| crystal | symmetry | case | theory | result |
|---|---|---|---|---|
| Zr2N2O | C2/m | (110) surface, 11.7 Å film | DFT (r2SCAN) | γ_surf 2.00 J m-2 |
| PtPdTeSe3 | Pc | - | DFT-PBEsol | density of states within about 0.4 eV of the Fermi energy 0.317 states/eV per atom |
| LaCoIn5 | P4/mmm | substitutional Y impurity at the La site, 1 in 4 | AM05 | density of states within about 0.4 eV of the Fermi energy 0.477 states/eV per atom |
| NiZnAs | P4/nmm | (001) surface, 16.6 Å film | OFR2 | density of states within about 0.2 eV of the Fermi energy 0.541 states/eV per atom |